Mg₆Pt₅Au [No. 10], neutral Pt vacancy (next to 8 Mg and 4 Pt), 24-atom supercell, elemental reference states | hybrid DFT (HSE06) (remark: doubtful: it includes the strain energy of another functional's geometry) | ΔEf 2.37 eV
RaCa₂Sb₂ [No. 164], (101̄1) facet, film thickness 11.9 Å | N12 | surface energy 0.33 J/m²
PtAu3In2 [C2/m], (100) surface, 19.0 Å film | OFR2 | electron work function 4.42 eV
gadolinium digermanate [No. 12], (110) facet, film thickness 11.1 Å | HSEsol | E_vac − E_CBM 2.26 eV